Computed values

LaNiIn4 (Cmcm) was studied in phonons alone in r²SCAN, at 300 K, where its mean free path of electrons at 300 K in r2SCAN equals 9.3 nm.
Within phonons alone in r²SCAN, at 300 K, Sc5P4Se (I4/m) is found to have a mean free path of electrons at 300 K in r2SCAN of 18.1 nm.
Y8As3S4 (C2/m) was studied in phonons alone in r²SCAN, at 300 K, where its mean free path of electrons at 300 K in r2SCAN equals 7.6 nm.
Within phonons alone in r²SCAN, at 300 K, rock-salt ScS (Fm-3m) is found to have a mean free path of electrons at 300 K in r2SCAN of 2.8 nm.
Cu3SrAs2 (C2/m, no. 12) was studied in phonons alone in r²SCAN, at 300 K, where its mean free path of electrons at 300 K in r2SCAN equals 6.1 nm.
SnAg3Mg (Cmcm, no. 63) was studied in phonons alone in r²SCAN, at 300 K, where its mean free path of electrons at 300 K in r2SCAN equals 13.5 nm.
Sn3Zr5N (P63/mcm, no. 193) was studied in phonons alone in r²SCAN, at 300 K, where its mean free path of electrons at 300 K in r2SCAN equals 3.7 nm.
Within phonons alone in r²SCAN, at 300 K, InTi2C MAX phase is found to have a mean free path of electrons at 300 K in r2SCAN of 18.3 nm.
AlPtCa (Pnma, no. 62) was studied in phonons alone in r²SCAN, at 300 K, where its mean free path of electrons at 300 K in r2SCAN equals 8.2 nm.
InCa (I4/mmm, no. 139) was studied in phonons alone in r²SCAN, at 300 K, where its mean free path of electrons at 300 K in r2SCAN equals 9.3 nm.
Ho2Rh5B4 (Fmmm) was studied in phonons alone in r²SCAN, at 300 K, where its mean free path of electrons at 300 K in r2SCAN equals 5.0 nm.
Within phonons alone in r²SCAN, at 300 K, CoTbSi3 (I4mm, no. 107) is found to have a mean free path of electrons at 300 K in r2SCAN of 9.1 nm.